Within DFT (r2SCAN), Ir7 Mg1 (Fm-3m, #225) is found to have a rigidity modulus of 186 GPa and an elastic modulus of 469 GPa. V2Cu (P21/m) was studied in DFT (r2SCAN), where its rigidity modulus equals 68 GPa and its elastic modulus equals 178 GPa. Within r2SCAN+U, B2 Fe2 K2 O7 (P321, #150) is found to have a rigidity modulus of 18 GPa and an elastic modulus of 49 GPa. Cu1 Hf2 Si4 (Cmcm, #63) was studied in DFT-PBEsol, where its rigidity modulus equals 101 GPa and its elastic modulus equals 246 GPa. Within r2SCAN+U, Cu7 Mn1 O28 Sr16 (P1, #1) is found to have a rigidity modulus of 59 GPa and an elastic modulus of 149 GPa. Ga1 Ni1 Sn1 (Cmce, #64) was studied in DFT (r2SCAN), where its rigidity modulus equals 54 GPa and its elastic modulus equals 139 GPa. Within DFT (r2SCAN), N1 Ni2 Ta4 (Fd-3m, #227) is found to have a rigidity modulus of 127 GPa and an elastic modulus of 328 GPa. Within DFT (r2SCAN), Au1 Pd4 (I4/m, #87) is found to have a rigidity modulus of 47 GPa and an elastic modulus of 129 GPa.